r²SCAN+rVV10 run on rubidium thallium iodide (Rb5TlI6) (#12) finished: volume = 48 Å³/atom